Simulation summary

When the interstitial-interstitial C–H complex in cobalt in Fm-3m, no. 225 (108-atom host supercell) is calculated with DFT (r2SCAN) (remark: not checked against measurements; r2SCAN overstates cobalt's moment; only an order of magnitude, with no vibrational entropy), the log10 of the equilibrium pairing constant (the pairs' concentration over the product of the lone atoms', all per host atom, in dilute solution at 100 °C) is 2.1 and the log10 of the equilibrium pairing constant (the pairs' concentration over the product of the lone atoms', all per host atom, in dilute solution at 400 °C) is 1.9.

We ran RPBE on rescaled r²SCAN geometries on the Ni-S complex formed by replacing two Cu atoms with one Ni and one S in copper in Fm-3m, no. 225 (108-atom host supercell) (remark: not checked against measurements; only an order of magnitude, with no vibrational entropy) and found that its log10 of the equilibrium pairing constant (the pairs' concentration over the product of the lone atoms', all per host atom, in dilute solution at 100 °C) is 2.7 and its log10 of the equilibrium pairing constant (the pairs' concentration over the product of the lone atoms', all per host atom, in dilute solution at 400 °C) is 2.1.

When the defect pair of silicon and off-center fluorine, each replacing one ruthenium atom, in ruthenium in P63/mmc, no. 194 (96-atom host supercell) is calculated with RPBE on rescaled r²SCAN geometries (remark: not checked against measurements; may include binding to the vacancy beside F; the interaction reaches far, so further shells and periodic images may matter; only an order of magnitude, with no vibrational entropy), the log10 of the equilibrium pairing constant (the pairs' concentration over the product of the lone atoms', all per host atom, in dilute solution at 100 °C) is 6.5 and the log10 of the equilibrium pairing constant (the pairs' concentration over the product of the lone atoms', all per host atom, in dilute solution at 400 °C) is 3.9.

When the Mn_Cu-C_i pair in copper dialuminide in I4/mcm, no. 140 (θ phase, 96-atom host supercell) is calculated with DFT (r2SCAN) (remark: not checked against measurements; the functionals find different magnetic states; only an order of magnitude, with no vibrational entropy), the log10 of the equilibrium pairing constant (the pairs' concentration over the product of the lone atoms', all per host atom, in dilute solution at 100 °C) is 6.9 and the log10 of the equilibrium pairing constant (the pairs' concentration over the product of the lone atoms', all per host atom, in dilute solution at 400 °C) is 4.3.